Simulation summary

Crystal, Symmetry, System, Theory, Result, lab value
BaPtBi, "P63/mmc, hexagonal", "wavelength: 633, thickness: 10", PBEsol, mean absorption cross section per unit volume of a small sphere in water at wavelengths from 400 to 700 nm 20.3 μm² per μm³; mean absorption cross section per unit volume of a small sphere in water at wavelengths from 700 to 1350 nm 5.2 μm² per μm³; avg. imaginary dielectric constant from band-to-band transitions (800–2500 nm) 15.8, -
LaRe4Ge2, I41/amd, element: Ge, "r²SCAN, harmonic", "lowest optical phonon frequency ω_opt(Γ) in r2SCAN (< 0 if imaginary) 49 cm-1; r2SCAN maximum zone-center phonon frequency without the nonanalytic correction 249 cm-1; ω_min at cell-doubling q-points (r2SCAN, negative if imaginary) 32 cm-1; max. imag. phonon freq. (r2SCAN, listed as negative, 0 if none) 0 cm-1; highest phonon frequency calculated with r2SCAN 265 cm-1; first moment of the normalized r2SCAN phonon density of states 160 cm-1", -
Li2BeCl4, "I-42m, tetragonal", -, r2SCAN, formation energy from the elements -1.89 eV atom⁻¹, Li2BeCl4 (phase not stated): formation enthalpy -1320 kJ/mol (298 K)
NaHgPO4, "Cmcm, orthorhombic", -, r2SCAN, theoretical density 5.95 g/cm³; ΔE vs. competing phases -29 meV atom⁻¹; atomisation energy per atom 4.22 eV atom⁻¹, -
Li2LaIn, "Fm-3m, cubic", -, r2SCAN, theoretical density 4.91 g/cm³; ΔE vs. competing phases -56 meV atom⁻¹; atomisation energy per atom 2.78 eV atom⁻¹; Fermi-level density of states 0.22 per eV per atom, -
CuTaBr3Cl3, R3, -, r²SCAN+D4, formation energy from the elements -1.12 eV atom⁻¹, -
TlHCl2, "I4/mcm, tetragonal", -, r²SCAN+rVV10, largest Brillouin scattering figure of merit n⁷p²/ρv 694.6 10⁻⁹ m² s/kg; orientation-averaged dn/dp 44.17 10⁻³ per GPa; highest photoelastic stress coefficient 21.23 per TPa; maximum M2 (longitudinal acoustic mode) 86.3 10⁻¹⁵ s³/kg, -
ZrVO3(PO4), "P21/c, monoclinic", -, "r²SCAN, of the electrons alone, at long wavelengths", n 1.696; birefringence magnitude 0.046, -